r2SCAN+rVV10 run on BiLa6Se3S2 (C2/m, monoclinic) finished: n(La 5d) per atom summed over filled states = 2.1, n(La 4f) per atom summed over filled states = 0.2, lanthanum 4f band centre (filled states only, Fermi level at zero) = -2.23 eV, n(Bi 6s) per atom summed over filled states = 1.5, bismuth 6s band centre (filled states only, Fermi level at zero) = -10.95 eV, n(Bi 6p) per atom summed over filled states = 3.6
r2SCAN meta-GGA run on Y3AsSe2 (P-3m1, trigonal) finished: Y 4d partial density of states at the Fermi level per eV per Y atom = 0.68, As 4s partial density of states at the Fermi level per eV per As atom = 0.004, As 4p partial density of states at the Fermi level per eV per As atom = 0.084, Se 4p partial density of states at the Fermi level per eV per Se atom = 0.075